First-principles data

When TaNbMo2Al12 (space group Pmmm) (+3% biaxial strain in the (001) plane) is calculated with PET-OMat-S (machine-learned potential), the E_strained − E_unstrained is 22.34 meV atom⁻¹ and the avg. in-plane stress (+ = tension) is 7.364 GPa.
When Co6PdNi (space group Pm) (-3% biaxial strain in the (001) plane) is calculated with EAM (force field), the E_strained − E_unstrained is 24.50 meV atom⁻¹ and the avg. in-plane stress (+ = tension) is -12.09 GPa.
We ran WC on Ir2ZnB2 (space group I4/mmm) (-2.4% biaxial strain in the (001) plane) and found that its E_strained − E_unstrained is 14.63 meV atom⁻¹.
When Bi2FeAlO6 (space group R3) (-2% biaxial strain in the (0001) plane) is calculated with PBEsol (remark: not the ground state; doubtful), the E_strained − E_unstrained is 10.58 meV atom⁻¹.